Computed values

r2SCAN+D3(BJ) predicts that N₂OTi₂ [#12] has an atomic volume of 11 Å³ per atom.
LDA predicts that Ag₃CuSe₆Si₂ [#1] (under 1 GPa) has an atomic volume of 22 Å³ per atom.
r2SCAN+D3(BJ) predicts that Mg₈SSeTe₆ [#6] (under uniaxial strain of -1% in the [010] direction) has an atomic volume of 31 Å³ per atom.
r2SCAN predicts that LuGaAl2Se6 [R3m] has an atomic volume of 25 Å³ per atom.
GAM gives Co₂Fe₂MnSc [#44] an atomic volume of 14 Å³ per atom.
r2SCAN-L predicts that AuBiGe [#156] has an atomic volume of 24 Å³ per atom.
r2SCAN-L predicts that HgBe3S2Se2 [Cmm2] has an atomic volume of 19 Å³ per atom.
GFN1-xTB (tight binding) gives Al₄As₂NP [#111] an atomic volume of 19 Å³ per atom.